{"formula": "AlSr₂O₄(001) surface", "sg": "I4/mmm", "xc": "DFT (r2SCAN)", "remark": "on (001), nearest to O and Sr", "Ea(H₂(g) dissociative adsorption, r2SCAN) [eV]": 0.125, "TS energy for H₂ bond scission calculated with the r2SCAN meta-GGA [eV]": 0.13}
{"formula": "CoBa₂O₄(101) surface", "sg": "Pnma", "xc": "DFT (r2SCAN)", "remark": "on (101), next to Ba and O", "Ea(H₂(g) dissociative adsorption, r2SCAN) [eV]": 0.473, "activation barrier Ea for H₂(ads) dissociation calculated with the r2SCAN functional [eV]": 0.57, "TS energy for H₂ bond scission calculated with the r2SCAN meta-GGA [eV]": 0.47, "H₂ dissociated-state energy with the fragments next to each other (r2SCAN meta-GGA) [eV]": 0.13}
{"formula": "CuNbSi₂(001) surface", "sg": "P4/nmm", "xc": "DFT (r2SCAN)", "remark": "on the Cu side of (001), next to Cu", "Ea(H₂(g) dissociative adsorption, r2SCAN) [eV]": 0.271, "H₂ dissociated-state energy with the fragments next to each other (r2SCAN meta-GGA) [eV]": -0.36, "TS energy for H₂ bond scission calculated with the r2SCAN meta-GGA [eV]": 0.27}
{"formula": "Ac2Ni2Cl", "sg": "R-3m", "case": "(0001) surface", "xc": "DFT (r2SCAN)", "remark": "on the Ac side of (0001), next to Ac", "Ea(H₂(g) dissociative adsorption, r2SCAN) [eV]": 0.018, "H₂ dissociated-state energy with the fragments next to each other (r2SCAN meta-GGA) [eV]": -1.17, "TS energy for H₂ bond scission calculated with the r2SCAN meta-GGA [eV]": 0.02}